Computed values

The V_N-Be_B associate in c-boron nitride (charge +1, spin 1/2, about C3v symmetry, nucleus: B with 4 N at 1.55 to 1.57 Å, 2.57 Å from the atom with the most spin, mean of 3 alike, the lower in isotropic coupling's size of 2 such) was studied in HSE, where its net spin on the atom (in its Voronoi cell) equals 0.003 electrons, its net s spin on the atom (in its PAW sphere) equals 0.001 electrons and its net p spin on the atom (in its PAW sphere) equals 0.001 electrons.

acetic acid adsorbed on diamond(111), with one H on each top C atom (coverage 1.14 per nm², intact) was studied in r²SCAN+rVV10, where its shortest nonbonded distance from adsorbate O to surface H equals 2.65 Å, its largest change in C-O bond length on adsorption equals 0.003 Å, its largest change in C-H bond length on adsorption equals 0.002 Å and its largest change in O-H bond length on adsorption equals 0.001 Å.

neutral aqueous hydrolysis of Si(OSiH3)F2–OSiH3 (a cluster mimicking SiO2) at the Si–O bond (microsolvated by 2 additional waters, in pure water, associative channel) was studied in DLPNO-CCSD(T)/CBS//B3LYP-D4 plus ωB97M-V/SMD solvation (remark: this method missed its lab check), where its Gibbs energy of the reactant complex relative to the separated reactants (25 °C) equals 32.5 kJ/mol, its Gibbs energy of the first transition state relative to the separated reactants (Si-O forms, 25 °C) equals 50.5 kJ/mol, its Gibbs energy of the first intermediate relative to the separated reactants (adduct, 25 °C) equals 34.0 kJ/mol, its Gibbs energy of the second transition state relative to the separated reactants (H transfer, 25 °C) equals 71.7 kJ/mol, its Gibbs energy of the second intermediate relative to the separated reactants (adduct, 25 °C) equals 54.4 kJ/mol and its Gibbs energy of the third intermediate relative to the separated reactants (adduct, 25 °C) equals 57.1 kJ/mol.

Within r²SCAN, polar orthorhombic (Pca21) Hf0.5Zr0.5O2 with Sr on 6.25% of the cation sites and Ta on 12.5% of the cation sites (stress-free, one quasi-random Hf13Zr13Ta4Sr2O64 cell, uniform polarization reversal with the polar and spacer layers swapping roles) (remark: the same calculation in r2SCAN+rVV10 missed its lab check; another path to the same state is lower; real films switch at far lower fields) is found to have an intrinsic coercive field from the path's steepest slope (forward) of 6.6 MV/cm and an intrinsic coercive field from the path's steepest slope (backward) of 10.5 MV/cm.

the reaction Al(N(CH3)2)* + H* → Al* + HN(CH3)2* on Al-terminated D023-ZrAl3(110) was studied in rev-vdW-DF2 (remark: the saddle is only one stage's, and another may be higher; DFT didn't follow the whole path), where its Al-N distance in the transition state (breaking bond) equals 1.90 Å, its N-H distance in the transition state (forming bond) equals 1.47 Å, its magnitude of the transition state's imaginary frequency (rigid slab) equals 1257 cm-1, its net Bader charge on the adsorbate in the transition state equals -0.37 e and its zero-point correction to the forward barrier equals -0.06 eV.

substitutionally Nb-doped HfS2 (P-3m1, 11.1% of Hf sites, 1.7×10²¹ cm⁻³) (neutral dopants periodically arranged in the layered bulk, cell fixed to the undoped r2SCAN+rVV10 one, spin-orbit interaction omitted) was studied in TASK on r²SCAN+rVV10 geometries (remark: not checked against measurements; its carriers are neither clearly free nor bound), where its calculated mean energy of the lowest majority-spin Nb d level in the gap (above the valence band edge) equals 1.23 eV, its calculated bottom of the lowest majority-spin Nb d level in the gap (above the valence band edge) equals 1.04 eV, its calculated top of the lowest majority-spin Nb d level in the gap (above the valence band edge) equals 1.46 eV, its filling of the lowest majority-spin Nb d level in the gap equals 49 % and its share on Nb of the lowest majority-spin Nb d level in the gap equals 63 %.

an adsorbed S monomer on the clean (0001) surface of beta-Si3N4 was studied in HSE06//r²SCAN+rVV10 (remark: the same calculation in r2SCAN+rVV10 missed its lab check on barriers; the adatom is metastable, as it's lower once it enters or rearranges the surface; it may sink or react before it hops; the surface is metastable, as it has a lower form), where its hopping diffusion barrier in the easiest direction equals 1.601 eV.

An O atom (bonded to 3 In; to 4 In without the defect; 3.35 Å from the defect) at interstitial H (charge -1; as a hydroxyl; nearest metals In at 2.6 Å, In at 2.6 Å, In at 3.0 Å, In at 3.0 Å and Ga at 3.2 Å) in amorphous In-Ga oxide (In:Ga = 3:1) was studied in LAK on r²SCAN geometries (remark: such values missed their lab check; a learned potential made the glass; it may ionize in a larger cell; metals trap two of the electrons, and in HSE06 such forms are almost never as stable as charge +1; includes a lasting rearrangement of the glass), where its quadrupole coupling C_Q of ¹⁷O equals 4.80 MHz.

A C atom (in a molecule with no bond to the surface; bonded to 2 H, N and C) of intact adsorbed HNEtMe on SiO2 (amorphous, 4.1 surface OH per nm²) (areal coverage of 0.69 per square nanometer) was studied in PBEsol ΔSCF on r²SCAN+rVV10 geometries (remark: its lab check passed, but had no case like this; one small patch, and a learned potential made the glass; the surface is metastable, as it has a lower form; at best metastable, as a reacted form is lower), where its core-level C 1s binding energy (from the vacuum level of the adsorbate-free surface, calibrated to one measured line) equals 291.42 eV.

Within r²SCAN, a Si dangling bond (backed by three O) near the interface of SiO2 on Si0.5Ge0.5(001) strained to Si (3.6 Å into the amorphous SiO2 from interface 2, total charge 0, reaction: Si-H + H′2 → Si-H′ + HH′) (remark: one path at one site in one model; an end point may not be fully relaxed; the path dips below its end; the same calculation in HSE06 missed its lab check) is found to have an energy of the final state relative to the neutral passivated site alone and H2 in the gas of 0.06 eV.

Within r²SCAN+rVV10//rev-vdW-DF2, SiCl3N(C(CH3)(NCH(CH3)2))(CH(CH3)2) adsorbed on Ni/Si-terminated NiSi(010) (axes b < a < c) (remark: the same calculation in rev-vdW-DF2 missed its lab check; a lower, chelated state may have been missed) is found to have an adsorption energy (negative if bound) of -1.63 eV and a formation energy (against CH4(g), NH3(g), SiH4(g), HCl(g) and H2(g)) of 2.88 eV.

The reaction Zr-O + NH3 → Zr-NH2 + H-O of one molecule with one Zr-O bond in non-crystalline Zr2Al2O7 (at a typical 2.17 Å Zr–O bond (attacked Zr with CN = 7 to O, leaving O bound to 1 Al + 2 Zr, angles 97° and 107° to the bond), at the saddle point) was studied in r²SCAN+rVV10 (remark: a learned potential made the glass; other bonds change too; the attacked bond doesn't fully break), where its Bader charge of the attacked Zr equals 2.67 e, its Bader charge of the leaving O equals -1.40 e, its Bader charge of the molecule's N equals -1.41 e and its Bader charge of the transferred H equals 0.59 e.

A Ga atom (with a share of the trapped electrons; neighbours O at 1.88, 1.88, 2.08 and 2.14 Å; nearest metal In at 2.71 Å; 1.79 Å from the defect) at an O vacancy with one H 2.3 Å away (charge -1; as H on metal; the missing O was bonded to 3 In and 1 Ga; the metals nearest to the vacant site are Ga at 1.8 Å, In at 2.1 Å, In at 2.3 Å, In at 2.7 Å and Zn at 3.0 Å) in amorphous In-Ga-Zn-O (In:Ga:Zn = 3:1:2) was studied in LAK ΔSCF on r²SCAN geometries (remark: not checked against measurements; a learned potential made the glass; the structure isn't a minimum in HSE06; it may ionize in a larger cell; metals trap two of the electrons, and in HSE06 such forms are almost never as stable as charge +1; without the cell's charged background, about 0.2 eV higher per unit of positive charge), where its core-level Ga 2p binding-energy shift (relative to its element's mean in the defect-free film) equals -0.87 eV.

Zinc impurity atoms dissolved in nickel disilicide (Fm-3m) (element-rich limits at μ_i = μ_i(pure element) or where a vacancy formation energy reaches zero, other compounds neglected) was studied in PBEsol on r²SCAN geometries (remark: the same calculation in r2SCAN missed its lab check; this route is in doubt), where its equilibrium activation energy of diffusion by Si vacancies, from its most stable site (Ni-rich) equals 1.49 eV and its equilibrium activation energy of diffusion by Si vacancies, from its most stable site (Si-rich) equals 2.17 eV.

Within r²SCAN, an In atom (bonded to 6 O; to 7 O without the defect; 2.43 Å from the defect) at an O vacancy holding one H (charge +1; as H on metal; the missing O was bonded to 2 In and 2 Ga; nearest metals Ga at 1.8 Å, In at 2.2 Å, Ga at 2.3 Å, In at 2.4 Å and Ga at 3.4 Å) in amorphous In-Ga-O with In:Ga = 2:1 (remark: such values missed their lab check, which had only other elements; a learned potential made the glass; the structure isn't a minimum in HSE06) is found to have a quadrupole coupling C_Q of ¹¹⁵In of -271 MHz and a field-gradient asymmetry η of 0.20.

Within r²SCAN on HSE06 geometries, the H_i-Ti_Hf associate in HZO (Pc) (polar orthorhombic phase, Hf and Zr in alternate (001) planes, charge -2, spin 1/2, about C1 symmetry, nucleus: O with 2 Zr at 2.10 to 2.22 Å, 1 Ti at 2.14 Å and 1 Hf at 2.25 Å, 2.14 Å from the atom with the most spin) (remark: in a test radical the isotropic part was over 25% off the all-electron value) is found to have an isotropic ¹⁷O hyperfine coupling a of 1.66 MHz and an axial ¹⁷O hyperfine coupling b (A∥ = a + 2b) of -1.25 MHz.